Simulation summary

1. non-crystalline SiO2 carrying 4.1 fluorine atoms per nm² of surface, O atom (in C3H6O; bonded to C, and to Si of the surface) of reacted acetone (inserted into a surface Si-O bond), areal coverage of 0.69 per square nanometer: r²SCAN on r²SCAN+rVV10 geometries (remark: one small patch, and a learned potential made the glass; the surface is metastable, as it has a lower form; other products may be lower) ground-state QTAIM charge of O -1.41 e, final-state Bader charge of O, including the core-hole charge -0.80 e, number of electrons gained by the adsorbate on core-hole formation from Bader analysis, which overestimates the charge transfer 0.24